HfCl₄ on clean Si(100)-p(2×2) with buckled dimers, coverage 0.85 per nm², reacted: split into HfCl2 (on Si) and 2 × Cl (on Si), 2 Hf-Cl bonds opened by r2SCAN+rVV10 (remark: this method missed its lab check; other products may be lower) -> reactive adsorption energy from the gas (negative if exothermic) -2.42 eV
NO adsorbed on bare C54-TiSi2(001), coverage 0.64 per nm², reacted: split into N (on Si and Ti) and O (on Si and Ti), 1 N-O bond opened by RPBE (remark: not checked against measurements; the thin slab distorts; the surface is metastable, as it has a lower form; other products may be lower) -> reactive adsorption energy from the gas (negative if exothermic) -5.62 eV